First-principles data

clean Pt(111), reaction Ru(tmm)(CO)3 → Ru(tmm)(CO)2* + CO* (Ru(tmm)(CO)3 = tricarbonyl(trimethylenemethane)ruthenium) at a full inhibitor layer of ethanol (bound by EtOH → C2H5O* + ½ H2; 4.2 per nm²), less one molecule per cell,, 1.67 nm² cell
functional: r²SCAN+rVV10
q$_{Bader}$ of the reacting Ru atom at the transition state: 0.70 e
q$_{Bader}$ of the reacting C atom at the transition state: 0.78 e

pristine RuO$_2$(110) surface, reaction HfCl4 → HfCl3* + Cl* (dissociative adsorption), 1.18 nm² cell
functional: r²SCAN+rVV10
remark: r2SCAN+rVV10's magnetism here may be an artefact
Bader charge of reacting Ru (TS): 1.78 e
Bader charge of reacting Hf (TS): 2.47 e
Bader charge of reacting Cl (TS): -0.55 e